As4Ca2Li4Th [Immm, #71] | r2SCAN shifted to the HSE06 gap | refractive index at 589 nm (along a): 3.81 | refractive index at 589 nm (along b): 3.44 | refractive index at 589 nm (along c): 3.85
Na2In2B2P4O16(OH)2 [P21/c] | DFT-HSE06 | calculated least direct gap: 6.39 eV | calculated band gap with spin-orbit coupling: 6.39 eV
Li4ScPu3Se8 [R-3m] | DFT-r2SCAN | volume: 23.5 Å³ per atom
nickel tantalate (NiTa2O6) [P321, #150] | r2SCAN+U | electron mass (in the ab plane): 4.7 m_e | electron mass (along c): 1.4 m_e
Cl6CsUV [P312, #149] | r2SCAN+U+rVV10 | distance to the next valence band of its spin: 0.00 eV | distance to the valence top of the other spin: 1.48 eV
Ag4Si4Y3 [Immm, #71] | DFT-r2SCAN | mean Bader basin volume (Y): 15.7 Å³ | mean Bader basin volume (Ag): 19.7 Å³ | mean Bader basin volume (Si): 21.4 Å³
Ag2ZnF8 [P21/c] | DFT-r2SCAN | nearest neighbours (Ag–F): 1.91 Å | nearest neighbours (Zn–F): 1.98 Å
Re3TiV2 [P4/mmm, #123] | DFT-r2SCAN | colour CIELAB (L*): 78 | colour CIELAB (a*): 0.00 | colour CIELAB (b*): 1 | colour CIELAB (C*): 1
Bi2MnO8Rh [Cmmm, #65] | DFT-r2SCAN | mean Bader charge (Bi): 2.46 e | mean Bader charge (Mn): 1.98 e | mean Bader charge (Rh): 1.51 e | mean Bader charge (O): -1.05 e
C10H20CuN2O6 [P21/c, #14] | r2SCAN+rVV10 | calculated least direct gap: 1.81 eV
Cl6IPu [C2/m, #12] | r2SCAN+rVV10 shifted to the HSE06 gap | refractive index at 589 nm (at 13° from c): 2.01 | refractive index at 589 nm (at 31° from a): 2.31 | refractive index at 589 nm (along b): 2.77
Au14CuPd [P4/mmm, #123] | DFT-r2SCAN | plasma frequency: 7.20 eV | rms Fermi velocity: 11.1 ×10⁵ m/s | resistivity times mean free path: 11.2 ×10⁻¹⁶ Ω m² | lowest plasma frequency: 7.19 eV | highest plasma frequency: 7.23 eV | resistivity times mean free path along best axis: 11.0 ×10⁻¹⁶ Ω m²
Y2RhIr [Fm-3m] | DFT-r2SCAN | mean Bader charge (Y): 1.65 e | mean Bader charge (Rh): -1.35 e | mean Bader charge (Ir): -1.96 e
TlCuUTe4 [P21/m] | r2SCAN+rVV10 | electrons per atom (filled shells, Tl 6s): 1.9 | band centre from the Fermi level (filled shells, Tl 6s): -4.85 eV | electrons per atom (filled shells, Tl 6p): 1.1 | electrons per atom (filled shells, Cu 3d): 9.7 | band centre from the Fermi level (filled shells, Cu 3d): -2.61 eV | electrons per atom (filled shells, U 6d): 2.7
C3OZr4 [Cmmm, #65] | DFT-r2SCAN | shear modulus: 164 GPa | Young's modulus: 396 GPa | Poisson ratio: 0.21 | density: 6.75 g/cm³ | hydrostatic bulk modulus: 227 GPa | universal anisotropy index: 0.03
K2Bi2Al2O7 [P-3m1] | DFT-r2SCAN | electron density of states mass: 1.1 m_e | effective density of conduction states at 300 K: 2.9e+19 per cm³ | distance to the next conduction band: 1.23 eV | hole mass: 2.2 m_e | hole density of states mass: 4.0 m_e | effective density of valence states at 300 K: 2e+20 per cm³